| compound | symmetry | method | theoretical smallest direct gap [eV] | theoretical E$_g$^SOC [eV] |
|---|---|---|---|---|
| LaO$_4$I | Cc | hybrid DFT (HSE06) | 3.55 | 3.25 |